SbSe2 [No. 205]
functional: HSE06+D3(BJ)
remark: doubtful: it includes the strain energy of another functional's geometry
formation energy: 0.0 eV/atom

BaO6OsSb [No. 149]
functional: MS2
remark: doubtful: it includes the strain energy of another functional's geometry
formation energy: -1.7 eV/atom

CsLiNaNiO2 [No. 119]
functional: r2SCAN meta-GGA
formation energy: -1.2 eV/atom

Cd2Mn2SeTe3 [No. 156]
functional: MACE-MPA-0 (machine-learned potential)
formation energy: -0.4 eV/atom

CrF6Na [No. 225]
functional: r2SCAN meta-GGA
formation energy: -2.5 eV/atom

BiAs7Se12 [Pm]
functional: rev-vdW-DF2
remark: doubtful: it includes the strain energy of another functional's geometry
formation energy: -0.1 eV/atom

Co2Ni5PdPt [No. 2], P-1-ordered, unlike-pair fraction 100%
functional: HSE06 hybrid DFT
remark: doubtful: it includes the strain energy of another functional's geometry
formation energy: -0.2 eV/atom

FeNbNi [No. 28]
functional: DFT (PBEsol)
formation energy: -0.2 eV/atom